Simulation summary

crystal, symmetry, system, functional, remark, result
Sc6CoTe2, P-62m, "neutral interstitial Co, supercell of 27 atoms", r2SCAN, -, maximum displacement of a host atom from its unrelaxed position 0.714 angstrom
La2GeI2, -, "substitutional Se on the I site in a sheet, 1 out of 14", vdW-DF3-opt1, -, computed largest eigenvalue gap in the neighborhood of the Fermi level 0.425 eV; computed highest occupied to lowest unoccupied eigenvalue gap 0.000 eV
SnBGe10, P1, mid pair, r2SCAN+rVV10, doubtful: it includes the strain energy of another functional's geometry, energy change ΔE on forming the pair from isolated defects 0.073 eV
CaLa2In, P4/mmm, "neutral Ca monovacancy, 32-atom supercell, elemental reference states", WC, doubtful: it includes the strain energy of another functional's geometry, formation energy 1.19 eV